First-principles data

DFT (r2SCAN) gives a H_Sb center in Al8SbAs7 [F-43m] (ordered alloy) a Q_Bader(H), q = +2 of -0.80 e and a Q_Bader(H), q = 0 of -0.85 e. DFT (PBEsol) gives H_i in an a-ZrO2 stack between TiN(001) electrodes with 5.2 O/nm² in excess (in the electrode, 2.7 Å from interface 1, 8.6×10¹³ cm⁻²) (remark: one site in one model) a Bader charge of the H atom of 0.17 e.